Calculated properties

HSE06-D3(BJ)//r2SCAN+rVV10 gives the reaction PH2* → PH* + H* (decomposition of an adsorbed fragment; the group's H moves to a surface C atom that is bonded to its site) at two bonded surface atoms (C-PH2 and bare C) on otherwise H-covered diamond(110) (1.07 nm² cell) (remark: r2SCAN+rVV10 missed its lab check on barriers) an activation energy of 0.74 eV and a barrier ΔE‡ to the back reaction of 1.47 eV.